DFT results

r2SCAN+rVV10 predicts that AgCuSe (C2/m) has a formation energy of -0.1 eV per atom.
r2SCAN meta-GGA predicts that Sr4Cu3IrO12 (Im-3m) has a formation energy of -1.6 eV per atom.
r2SCAN meta-GGA predicts that LuMgPb (P-62m, no. 189) (non-spin-polarized) has a formation energy of -0.3 eV per atom.
DFT (PBE) predicts that Cs<sub>2</sub>PtSb<sub>2</sub> (Cmmm, no. 65) has a formation energy of -0.5 eV per atom.
DFT (PBE) gives TiVO<sub>3</sub> (Pnma, no. 62) a formation energy of -2.4 eV per atom.
r2SCAN+rVV10 predicts that CsPaF<sub>6</sub> (P-31c, no. 163) has a formation energy of -3.8 eV per atom.
LAK gives Na<sub>5</sub>ZnSiP (P-6m2, no. 187) a formation energy of -0.2 eV per atom.
r2SCAN meta-GGA gives NaHF(BF<sub>4</sub>) (P-1, no. 2) a formation energy of -2.8 eV per atom.
DFT (PBE) predicts that 2H delafossite CuAlO<sub>2</sub> has a formation energy of -2.0 eV per atom.
DFT (PBE) gives MgNiBN (P4/nmm) a formation energy of -0.6 eV per atom.
r2SCAN+rVV10 predicts that NaFe<sub>4</sub>S<sub>4</sub> (Cmmm, no. 65) has a formation energy of -0.6 eV per atom.
Measurements on Rb2SeO3 (phase not stated) find a formation enthalpy of -973.17 kJ/mol (powder, 298.15 K, solution calorimetry). r2SCAN+rVV10 gives Rb<sub>2</sub>SeO<sub>3</sub> (P-3m1, no. 164) a formation energy of -1.6 eV per atom.